Computed values

With LAK on r²SCAN geometries, we obtain for a Ga atom (bonded to 5 O at 1.85 to 2.01 Å) in amorphous Ga2O3 (defect-free, quenched sample 6) (remark: such values missed their lab check; a learned potential made the glass) a ⁷¹Ga quadrupole coupling constant (C_Q) of -18.1 MHz.
With r²SCAN, we obtain for a Ga atom (bonded to 4 O; 3.21 Å from the defect) at an O vacancy holding one H (charge +1; as H on metal; the missing O was bonded to 1 In, 1 Ga and 1 Zn; nearest metals Ga at 1.7 Å, In at 2.3 Å, Zn at 2.4 Å, In at 3.3 Å and Zn at 3.3 Å) in a-InGaZnO (In:Ga:Zn = 2:1:2) (remark: such values missed their lab check; a learned potential made the glass) a ⁷¹Ga quadrupole coupling constant (C_Q) of -14.7 MHz and an asymmetry parameter η of the electric field gradient tensor of 0.19.
Calculations on a Ga atom (bonded to 4 O; 3.75 Å from the defect) at an O vacancy (charge +2; the missing O was bonded to 2 Ga and 1 Zn; nearest metals Zn at 2.2 Å, Ga at 2.7 Å, Ga at 3.3 Å, Ga at 3.5 Å and Zn at 3.5 Å) in amorphous Ga-Zn-O with Ga:Zn = 2:1 with r²SCAN (remark: such values missed their lab check; a learned potential made the glass) yield a ⁷¹Ga quadrupole coupling constant (C_Q) of -13.6 MHz and an asymmetry parameter η of the electric field gradient tensor of 0.84.
With LAK on r²SCAN geometries, we obtain for a Ga atom (bonded to 4 O; 2.40 Å from the defect) at interstitial H (charge -1; as H on metal; nearest metals Ga at 1.5 Å, Ga at 2.4 Å, Ga at 2.8 Å, Ga at 3.1 Å and Ga at 3.3 Å) in a-InGaZnO (In:Ga:Zn = 2:3:1) (remark: such values missed their lab check; a learned potential made the glass; usually not the lowest form at this charge; includes a lasting rearrangement of the glass) a ⁷¹Ga quadrupole coupling constant (C_Q) of 19.3 MHz.
Calculations on a Ga atom (bonded to 4 O; 2.52 Å from the defect) at interstitial H (charge -1; as H on metal; nearest metals In at 1.8 Å, Ga at 2.2 Å, Ga at 2.5 Å, Ga at 2.7 Å and In at 2.8 Å) in a-InGaZnO (In:Ga:Zn = 1:4:1) with r²SCAN (remark: such values missed their lab check; a learned potential made the glass; usually not the lowest form at this charge; includes a lasting rearrangement of the glass) yield a ⁷¹Ga quadrupole coupling constant (C_Q) of 17.3 MHz and an asymmetry parameter η of the electric field gradient tensor of 0.58.
With r²SCAN with semicore states, we obtain for a Ga atom (bonded to 4 O at 1.79 to 1.89 Å) (the higher in coupling of 2 such) in amorphous Ga-Zn oxide (Ga:Zn = 5:1) (defect-free, quenched sample 3) (remark: such values missed their lab check; a learned potential made the glass) a ⁷¹Ga quadrupole coupling constant (C_Q) of -22.3 MHz.
With HSE06 on r²SCAN geometries, we obtain for a Ga atom (bonded to 4 O; to 5 O without the defect; 3.37 Å from the defect) at interstitial H (charge -1; as a hydroxyl; nearest metals Zn at 2.3 Å, In at 2.6 Å, Ga at 2.8 Å, In at 2.9 Å and Zn at 3.0 Å) in a-InGaZnO (In:Ga:Zn = 5:1:3) (remark: such values missed their lab check; a learned potential made the glass; it may ionize in a larger cell; metals trap two of the electrons, and in HSE06 such forms are almost never as stable as charge +1) a ⁷¹Ga quadrupole coupling constant (C_Q) of 15.4 MHz.
With LAK on r²SCAN geometries, we obtain for a Ga atom (bonded to 5 O at 1.86 to 2.08 Å) (the higher in coupling of 2 such) in amorphous In-Ga-O with In:Ga = 2:1 (defect-free, quenched sample 4) (remark: such values missed their lab check; a learned potential made the glass) a ⁷¹Ga quadrupole coupling constant (C_Q) of -24.3 MHz.
With HSE06 on r²SCAN geometries, we obtain for a Ga atom (bonded to 4 O; 3.05 Å from the defect) at interstitial H (charge -1; as H on metal; nearest metals Zn at 1.7 Å, Zn at 1.8 Å, Ga at 3.0 Å, Ga at 3.1 Å and Ga at 3.1 Å) in amorphous Ga-Zn-O with Ga:Zn = 1:1 (remark: such values missed their lab check; a learned potential made the glass; usually not the lowest form at this charge) a ⁷¹Ga quadrupole coupling constant (C_Q) of 15.1 MHz.
Calculations on a Ga atom (bonded to 4 O at 1.82 to 1.90 Å) in a-InGaZnO (In:Ga:Zn = 3:2:1) (defect-free, quenched sample 3) with r²SCAN with semicore states (remark: such values missed their lab check; a learned potential made the glass) yield a ⁷¹Ga quadrupole coupling constant (C_Q) of -21.8 MHz.
Calculations on a Ga atom (bonded to 4 O and 1 H; to 4 O without the defect; 1.89 Å from the defect) at interstitial H (charge -1; as H on metal; nearest metals Zn at 1.7 Å, Ga at 1.9 Å, Ga at 2.8 Å, In at 2.8 Å and Zn at 2.9 Å) in a-InGaZnO (In:Ga:Zn = 1:3:6) with r²SCAN (remark: such values missed their lab check; a learned potential made the glass; usually not the lowest form at this charge) yield a ⁷¹Ga quadrupole coupling constant (C_Q) of 17.5 MHz and an asymmetry parameter η of the electric field gradient tensor of 0.47.
Calculations on a Ga atom (bonded to 4 O at 1.82 to 1.90 Å) (the 2nd highest in coupling of 3 such) in amorphous In-Ga oxide (In:Ga = 1:5) (defect-free, quenched sample 8) with LAK on r²SCAN geometries (remark: such values missed their lab check; a learned potential made the glass) yield a ⁷¹Ga quadrupole coupling constant (C_Q) of 20.0 MHz.